hydrogen interstitial near the heterointerface of an amorphous SiO2 film on amorphous InGaZnO4, distance to interface 2 = 6.0 Å, in a-InGaZnO4, CN(O) = 1 at q = +1, CN(In) = 1 and CN(Zn) = 1 at q = -1 / TASK (remark: one site in one model; shallow levels aren't counted) / stable charge state q for any E_F in the a-InGaZnO4 gap: 1 e